First-principles data

When L1₂-ordered AgPd3 is calculated with EAM (force field), the mixing energy relative to Ag and Pd in the Fm-3m structure is 55.25 meV atom⁻¹.